Within mBJ, PbAl2ZrO6 in I-42m is found to have a theoretical Eg^dir of 3.195 eV.

carbon (C) in Fd-3m ((001) in-plane biaxial strain of -1.5%) was studied in GFN1-xTB (tight binding), where its directionally averaged hole effective mass (harmonic mean) equals 0.412 m0, its ΔE vs. the undeformed cell equals 9.670 meV/atom and its half-trace of the in-plane stress tensor (compression negative) equals -18.96 GPa. Experiment gives C (diamond, Fd-3m) a hole mass of 1.1 m_e (single crystal, effective mass from Hall data, natural p-type, Hall measurements).

Within PET-MAD-S 1.6 (machine-learned potential), MgNbMo2 in P2/m (remark: without LO-TO splitting) is found to have a highest Γ-point phonon frequency of 342 1/cm.

Within r2SCAN, rock-salt LaAs in Fm-3m (+1.5% uniaxial strain along [110]) is found to have a frequency of the lowest Γ-point optical mode (negative values denote imaginary frequencies) of 113.3 1/cm.

Within PBEsol, InGaZnO4 in R3m (-4.5% uniaxial strain along [0001]) is found to have a mean atomic volume of 11.6 Å³ per atom.

Within SevenNet-l3i5 (machine-learned potential), TiTaO4 in P-4m2 is found to have a frequency of the lowest Γ-point optical mode (negative values denote imaginary frequencies) of -81.13 1/cm.

Within CHGNet 0.3.0 (machine-learned potential), chromium(III) sulfide (Cr2S3) in R-3 is found to have a mean atomic volume of 17.5 Å³ per atom.

Within PBE0, ordered Sc0.75In0.25N in P4/mmm is found to have a theoretical band-gap energy of 2.04 eV.